Calculated properties

compound  system  theory  remark  shortest Ir-Ir distance within the cluster [Å]  shortest distance to a surface H atom [Å]  net Bader charge on the cluster [e]  net Hirshfeld spin moment on the cluster [μB]  adhesion energy against the free cluster frozen in this shape (positive if bound) [eV]
a 5-atom Ir cluster on α-cristobalite SiO2(101) with 2.4 OSiMe3 and 2.4 OH per nm²  lowest heaped or upright form  r2SCAN+rVV10  may include a change of the surface itself; an atom lies within the surface  2.46  1.79  -0.05  2.8  3.34